Computed values

BiHgSe (10-13) surface (P-3m1, trigonal) by r2SCAN+rVV10 (remark: perhaps lowered by a distortion) → surface formation energy 0.29 J/m²
Pt4SiTh (0001) surface (P6/mmm, hexagonal) by DFT-PBEsol → surface formation energy 1.68 J/m²
Cs2TlSb3As4 (P212121), (101) surface by r2SCAN+rVV10 (remark: perhaps lowered by a distortion) → surface formation energy 0.23 J/m²
B2O3 (100) surface (Pbcn, orthorhombic) by DFT-r2SCAN → surface formation energy 0.76 J/m² [observed: B2O3 (phase not stated): mean surface energy 0.096 J/m² (solid)]
Sc3ZnN (Pm-3m), (100) surface by DFT-r2SCAN → surface formation energy 1.46 J/m²
O16Sn7Ti (110) surface (Immm, orthorhombic) by DFT-r2SCAN → surface formation energy 1.38 J/m²
Li4Ni3O9Ti2 (101) surface (C2/m, monoclinic) by DFT-r2SCAN → surface formation energy 0.89 J/m²
BaLaNb2O3N3 (Pmc21), (100) surface by DFT-r2SCAN → surface formation energy 1.07 J/m²
WMoO3 (R3c), (0001) surface by r2SCAN+U → surface formation energy 1.51 J/m²
Pb2Re2O9 (P-1), (111) surface by DFT-r2SCAN → surface formation energy 0.18 J/m²
SSe2 (100) surface (C2, monoclinic) by r2SCAN+rVV10 → surface formation energy 0.18 J/m²
BiDy6O12 (21-31) surface (R-3, rhombohedral) by DFT-r2SCAN → surface formation energy 0.96 J/m²
O6Se2Si (100) surface (Pa-3, cubic) by r2SCAN+rVV10 → surface formation energy 0.99 J/m²
AgCdCsSeTe (201) surface (Pnma, orthorhombic) by r2SCAN+rVV10 (remark: may be polar) → surface formation energy 0.43 J/m²
As3GaSnZn (310) surface (C2221, orthorhombic) by DFT-r2SCAN → surface formation energy 0.68 J/m²
AgGeSbSe3 (111) surface (P21/c, monoclinic) by DFT-r2SCAN → surface formation energy 0.15 J/m²
PS3Sc3 (310) surface (Pm-3m, cubic) by r2SCAN+rVV10 → surface formation energy 0.99 J/m²
AgGaSiS4 (I-4), (121) surface by DFT-r2SCAN (remark: may be polar) → surface formation energy 0.54 J/m²
Al2HfSi (101) surface (I4/mmm, tetragonal) by DFT-r2SCAN → surface formation energy 1.47 J/m²
CrN12Sn5Zn5 (010) surface (Pc, monoclinic), spin-unpolarized by DFT-r2SCAN → surface formation energy 1.66 J/m²
Ag2As2O12SiThZn2 (100) surface (I41/acd, tetragonal) by DFT-r2SCAN (remark: may be polar) → surface formation energy 0.88 J/m²
B2O4Zn (123) surface (I-4, tetragonal) by DFT-r2SCAN (remark: may be polar) → surface formation energy 1.21 J/m²
CdCu2Ga2Hg3Mg2Te10 (150) surface (C2, monoclinic) by r2SCAN+rVV10 → surface formation energy 0.40 J/m²
Ca2GeMo2O12Th (001) surface (I41/a, tetragonal) by DFT-r2SCAN → surface formation energy 0.46 J/m²